When bromine at the sulfur position (site 3 of 3) in In$_2$Sb$_2$S$_3$Te$_3$ (R3m) (substituted fraction x = 1/12) is calculated with LDA (remark: doubtful: it includes the strain energy of another functional's geometry), the substitution energy is -0.3 eV.
When iron at the molybdenum position (site 1 of 2) in WMoSeTe$_3$ (P3m1) (substituted fraction x = 1/6) is calculated with LDA (remark: doubtful: it includes the strain energy of another functional's geometry), the substitution energy is 1.7 eV.
We ran LDA on vanadium at the zirconium position (12-fold site) in Zr$_5$Te$_4$ (I4/m) (substituted fraction x = 1/15) (remark: doubtful: it includes the strain energy of another functional's geometry) and found that its substitution energy is 1.3 eV.
We ran r²SCAN+rVV10 on In substituting for Ga in MnRh2Ga (P4/mmm) (1 in 8) (remark: doubtful: it includes the strain energy of another functional's geometry) and found that its substitution energy is 0.7 eV.
When V substituting for Ti in TiAl2 (I41/amd) (1 in 8) is calculated with MS1 (remark: doubtful: it includes the strain energy of another functional's geometry), the substitution energy is 0.7 eV.
We ran HSE06 on potassium at the titanium position in L10 titanium aluminide (substituted fraction x = 1/16) and found that its substitution energy is 4.7 eV.
We ran r2SCAN on sodium at the calcium position in Ca$_2$TeF$_2$ (I4/mmm) (substituted fraction x = 1/10) and found that its substitution energy is 2.3 eV.
When indium at the zinc position in ZrTiZn$_4$ (F$\bar{4}$3m) (substituted fraction x = 1/16) is calculated with HSE06, the substitution energy is 0.3 eV.